crystal  case  theory  remark  result
thermal ALD of Rh on Rh(211) using Rh(CH₂CHCH₂)(CO)₂ and H₂O  doses: 10 Pa for 2 s then 100 Pa for 10 s, with 5 s purges  a mean-field microkinetic model on r2SCAN+rVV10//rev-vdW-DF2 (worse than guessing on published processes)  this model missed its lab check; every site acts as a step edge in the model; the precursor already loosens a ligand as it lands; the model has no sink for the precursor's carbon, so any that stays limits growth; the slab's lower magnetic state isn't used; no growth of Rh, with solid C favoured; that may be false, as this functional puts deposition too far uphill  net Rh growth per cycle (100 °C) 0.026 atoms/nm²
thermal RhSi ALD on MnP-structured RhSi(011) (Si termination, b < a < c) with Rh(acac)3 as the first precursor and SiH₃CH₃ as the second  doses: 10 Pa for 2 s then 100 Pa for 10 s, with 5 s purges, acac: acetylacetonate  a mean-field microkinetic model on optB88-vdW//rev-vdW-DF2 (worse than guessing on published processes)  this model missed its lab check; growth from the precursor alone may be false; the model has no sink for the precursor's carbon, so any that stays limits growth; no growth of RhSi, with solid SiO2 favoured; that may be false, as this functional puts deposition too far uphill; not yet steady  net Rh growth per cycle (300 °C) 0.071 atoms/nm²; net Si growth per cycle (300 °C) 0.095 atoms/nm²